Calculated properties

## amorphous multicomponent oxide with In, Ga and Zn cations in a mole ratio of 4:1:1, O atom (bonded to 3 In and 1 Zn; 3.56 Å from the defect) at an O vacancy with one H 3.6 Å away (charge -1; as H on metal; the missing O was bonded to 2 In, 1 Ga and 1 Zn; the metals nearest to the vacant site are Zn at 1.8 Å, In at 1.8 Å, Zn at 2.5 Å, In at 2.7 Å and In at 3.5 Å)
HSE06 on r2SCAN geometries results
remark: such values missed their lab check; a learned potential made the glass; it may ionize in a larger cell; metals trap two of the electrons, and in HSE06 such forms are almost never as stable as charge +1
quadrupole coupling C_Q of ¹⁷O: 2.96 MHz

## cadmium(II) selenide (CdSe) (P6_3mc, hexagonal), wurtzite phase, under pure shear stress on the (0001) plane in the [2-1-10] direction
RPBE results
true shear stress (at 21% shear strain): 2.23 GPa
true shear stress (at 24.5% shear strain): 2.44 GPa
true shear stress (at 28% shear strain): 2.57 GPa
true shear stress (at 31.5% shear strain): 2.61 GPa
true shear stress (at 35% shear strain): 2.55 GPa

## the transition state of the gas-phase protolysis HfFI3 + HI → HfI4 + HF, singlet path
ωB97X-D3(BJ) results
H-F distance (forming bond): 1.26 Å
H-F Mayer bond order (forming bond): 0.31

## rhombohedral LaAlO3 (R-3c), Ni on Al's site, net spin 0 μB at charge +1 and 1 μB at charge 0
DFT-r2SCAN results
remark: this method missed its lab check
transition level above valence band (+1/0): 1.07 eV
transition level below conduction band (+1/0): 3.32 eV

## zinc monoxide (ZnO), S–N defect pair (SO–NO), charge 0, spin 1/2, about Cs symmetry, nucleus: O with 4 Zn at 1.97 to 1.99 Å, 3.13 Å from the atom with the most spin, mean of 2 alike
r2SCAN on HSE06 geometries results
remark: in a test radical the isotropic part was over 25% off the all-electron value
isotropic ¹⁷O hyperfine coupling a: -9.94 MHz
axial ¹⁷O hyperfine coupling b (A∥ = a + 2b): -5.51 MHz

## thermal ALD of Ru on Ru(0001) from RuF5, then H2, doses: 10 Pa for 2 s then 100 Pa for 10 s, with 5 s purges
a mean-field microkinetic model on optB88-vdW//rev-vdW-DF2 (worse than guessing on published processes) results
remark: this model missed its lab check; self-limited growth
net Ru growth per cycle (100 °C): 1.2 atoms/nm²
net Ru growth per cycle (400 °C): 0.74 atoms/nm²

## wurtzite GaN (P63mc), As on N's site next to interstitial F, charge 0, spin 1/2, about Cs symmetry, nucleus: F with 3 Ga at 2.04 to 2.15 Å and 1 As at 2.15 Å, part of the defect, 2.15 Å from the atom with the most spin
PBEsol on HSE06 geometries results
remark: this charge is never the stable one; in a test radical the isotropic part was over 25% off the all-electron value
isotropic ¹⁹F hyperfine coupling a: 383 MHz
axial ¹⁹F hyperfine coupling b (A∥ = a + 2b): 225 MHz

## solid Ca(C12H26O6)(hfac)2 (C12H26O6 has SMILES COCCOCCOCCOCCOCCOC), molecular crystal, space group C2/c, 4 formula units per primitive cell, hypothetical packing copied from the Ba analogue
rev-vdW-DF2 results
mean Ca-O bond length: 2.615 Å
shortest intermolecular H-H contact: 2.00 Å
shortest intermolecular O-H contact: 2.36 Å
shortest intermolecular F-C contact: 2.97 Å